* RP Sr5Zr4O13, zero-stress Cmc2_1 structure, axes as in the ideal tetragonal RP cell, a ≤ b: r²SCAN+rVV10 (remark: not checked against measurements) site-averaged Zr polar displacement δa 0.009 angstrom, b component of the average Zr polar displacement 0.009 angstrom, average polar displacement of Zr along c 0.000 angstrom, ionic contribution to the polarization based on formal charges 3.1 μC cm⁻²